Computed values

| Crystal | Space group | System | Functional | Remark | Result |
|---|---|---|---|---|---|
| tetragonal In3AsSb2 | I-4m2, no. 119 | - | OFR2 | - | E_f -0.2 eV atom⁻¹ |
| tetragonal CuAuPd4 | P4/mmm, no. 123 | - | PET-MAD-S 1.6 (machine-learned potential) | - | elastic modulus C44 67.27 GPa; Poisson's ratio (Hill) 0.372; polycrystalline longitudinal elastic wave velocity vl 4.145 km s⁻¹; aggregate shear-wave velocity VS 1.872 km s⁻¹; θD^el 255.8 K |
| tetragonal Zn2Au4HfMg | P4/mmm, no. 123 | - | r2SCAN meta-GGA | - | computed band-gap energy 0.0 eV |
| rhombohedral ZnCd3STe3 | R3m, no. 160 | biaxially strained by -3% in the (11-20) plane | r2SCAN meta-GGA | without LO-TO splitting | highest optical phonon frequency at Γ 281 1/cm |
| rhombohedral InAg5 | R32, no. 155 | - | HSE06 hybrid DFT | - | computed band-gap energy 0.0 eV |
| monoclinic Pb4Se2STe | Cm, no. 8 | - | HSE06 hybrid DFT | - | computed band-gap energy 0.9 eV |
| MgCu2S2 | P-3m1 | - | RPA@r2SCAN | - | E_f -0.9 eV atom⁻¹ |
| stannite copper cadmium tin sulphide | I-42m, no. 121 | uniaxial [100] strain of +1.2% | PET-MAD-S 1.6 (machine-learned potential) | - | cell volume per atom 21 Å³/atom |